Simulation summary

r2SCAN+rVV10 gives WCl6 adsorbed on the clean Co(0001) surface (non-dissociative adsorption, θ = 1.19 nm⁻²) (remark: this method missed its lab check; partly dissociated, with a bond stretched by over 18%; at best metastable, as a reacted form is lower in r2SCAN+rVV10) an E_ads (negative for stable adsorption) of -3.22 eV.

r²SCAN gives Be-doped polar orthorhombic HfO2 (Pca2₁) with Be on 3.12% of cation sites and charge-compensating vacancies on 1.56% of O sites ((111) film with εxx = εyy = +2% in the film plane, one quasirandom Hf31BeO63 supercell, monodomain, index 1 for the long axis, index 3 for the polarization direction relative to fluorite) (remark: not checked against measurements) a d33,f (clamped film, out-of-plane) of -0.19 pm/V.